Calculated properties

crystal; symmetry; theory; result
Ti6AgSe8; R-3; DFT (r2SCAN); "elastic constant C33 117.1 GPa; elastic constant C44 6.24 GPa; Poisson's ratio (Hill average) 0.422; longitudinal speed of sound in a polycrystal 3.606 km/s; transverse speed of sound in a polycrystal 1.328 km/s; elastic Debye temperature 160.2 K"
InGa₂BSb₄; R3m, No. 160; DFT (PBEsol); "elastic constant C33 121.5 GPa; elastic constant C44 26.65 GPa; Poisson's ratio (Hill average) 0.274; Vickers hardness (empirical estimate) 4.412 GPa; longitudinal speed of sound in a polycrystal 4.046 km/s; transverse speed of sound in a polycrystal 2.256 km/s"
Ru₆HfGe₄; P-6m2, No. 187; DFT (PBEsol); "elastic constant C33 302.1 GPa; elastic constant C44 101.5 GPa; Poisson's ratio (Hill average) 0.347; longitudinal speed of sound in a polycrystal 5.529 km/s; transverse speed of sound in a polycrystal 2.677 km/s; elastic Debye temperature 364.6 K"
NaCdInCl₆; P312, No. 149; DFT (PBEsol); "elastic constant C33 23.74 GPa; elastic constant C44 7.48 GPa; Poisson's ratio (Hill average) 0.321; longitudinal speed of sound in a polycrystal 3.157 km/s; transverse speed of sound in a polycrystal 1.620 km/s; elastic Debye temperature 183.3 K"
EuMnAlIn₂; P4/mmm, No. 123; DFT (PBEsol); "elastic constant C33 175.8 GPa; elastic constant C44 13.91 GPa; largest spin moment on one atom 6.925 μB; Poisson's ratio (Hill average) 0.323; longitudinal speed of sound in a polycrystal 3.999 km/s; transverse speed of sound in a polycrystal 2.046 km/s"
YLuBi₂; P4/mmm, No. 123; DFT (r2SCAN); "elastic constant C33 141.3 GPa; elastic constant C44 26.62 GPa; Poisson's ratio (Hill average) 0.239; longitudinal speed of sound in a polycrystal 3.448 km/s; transverse speed of sound in a polycrystal 2.019 km/s; elastic Debye temperature 212.9 K"
ScHfP; P4/nmm, No. 129; DFT (PBEsol); "elastic constant C33 244.1 GPa; elastic constant C44 69.31 GPa; Poisson's ratio (Hill average) 0.283; longitudinal speed of sound in a polycrystal 5.088 km/s; transverse speed of sound in a polycrystal 2.800 km/s; elastic Debye temperature 353.5 K"
CdSnCl₆; R-3, No. 148; hybrid DFT (HSE06); "elastic constant C33 52.73 GPa; elastic constant C44 16.07 GPa; Poisson's ratio (Hill average) 0.253; longitudinal speed of sound in a polycrystal 3.377 km/s; transverse speed of sound in a polycrystal 1.941 km/s; elastic Debye temperature 217.8 K"